{"compound": "ordered Cd0.25Zn0.75Se0.75Te0.25", "space_group": "P3m1, #156", "method": "PBEsol", "bulk modulus K [GPa]": 55}
{"compound": "Ag4GeSb3Te8", "space_group": "R-3m, #166", "method": "LDA", "bulk modulus K [GPa]": 67}